compound	symmetry	system	functional	result
monoclinic La7YO12	Pm, #6	external pressure of 6 GPa	HSE06	strong-absorption onset (α = 10 μm⁻¹) 5.348 eV; reflectivity R(λ = 589 nm) 13.16 %; index of refraction n for 589 nm light 2.139; imaginary refractive index (589 nm) 0.000; index of refraction n for 193 nm light 2.769; imaginary refractive index (193 nm) 0.493
tetragonal Ca2VO4	I-42d, #122	(001)-layered antiferromagnetic order	HSE06	strong-absorption onset (α = 10 μm⁻¹) 6.249 eV; reflectivity R(λ = 589 nm) 8.455 %; index of refraction n for 589 nm light 1.820; imaginary refractive index (589 nm) 0.000; index of refraction n for 193 nm light 2.374; imaginary refractive index (193 nm) 0.314
LaAs2	Cmmm	-	vdW-DF2	electronic density of states near the Fermi level (within about 0.2 eV) 0.347 states/eV per atom
boron subarsenide (B6As)	-	[0001], [11-20] shear strain component = +1.5%	PBEsol	static dielectric constant ε_0 8.2